With optB88-vdW//rev-vdW-DF2, we obtain for the reaction CHCHCCHCHCHCCH* + O* → CHCHCCHCHCHCC* + OH* on the Rh(100) surface (remark: the same calculation in rev-vdW-DF2 missed its lab check) an activation barrier from the separately adsorbed reactants of 1.29 eV.